First-principles data

According to RPBE, C40 chromium disilicide (uniaxial ε_[0001] = +3%, ε⊥ = 0) has a calculated band gap of 0.41 eV. In the lab, unstrained CrSi2 (P6222) shows a band gap of 0.3 eV (300 K).
At the PBEsol level, CrMoN2 [Pmm2] (-0.5% biaxial strain in the (001) plane) shows a calculated band gap of 0.00 eV.